A (100)-oriented surface of AlTaO₄ (C2/m, #12) (17.4 Å film) was studied in SevenNet-0 (machine-learned potential), where its surface energy σ equals 1.4 J m⁻².

Within SevenNet-0 (machine-learned potential), Y₂Sc₆AlInN₁₀ (Pm, #6) is found to have an incompressibility of 194 GPa.

Within GGA-PBE, CsCaBrCl₂ (P4/mmm, #123) is found to have a mass per unit volume of 3.109 g/cm³, a mean nearest-neighbour distance of 2.990 Å, an average distance from Br to its 2 nearest neighbors of 2.902 Å and an average distance from Cl to its 2 nearest neighbors of 2.729 Å.

Within GGA-PBE, the (100) surface of NbSiAs (P4/nmm) (7.0 Å film) (remark: doubtful: it includes the strain energy of another functional's geometry) is found to have a surface energy σ of 1.9 J m⁻².